Cs4IrSO3 (Cm) by LDA (remark: doubtful: the smearing may have much effect on the result) → highest spin moment of any atom 0.574 μB